single Cl atom inserted into amorphous Mo₂C, in one cell, at the most stable site, with nearby atoms Mo 2.34, Mo 2.41, Mo 2.44, Mo 2.54, Mo 2.70, Mo 2.95, Mo 2.99 Å away by r²SCAN (remark: a most stable site has a host atom moved to another place, and a lower one may have been missed; a learned potential made the glass) => lowest of the three normal-mode frequencies of chlorine in a rigid host 213 cm⁻¹, middle of the three Cl normal-mode frequencies in a rigid host 256 cm⁻¹, highest of the three Cl vibrational frequencies with host atoms fixed 352 cm⁻¹